First-principles data

Hf4N4SO in Cm / PBE / computed E$_g$^dir: 3.194 eV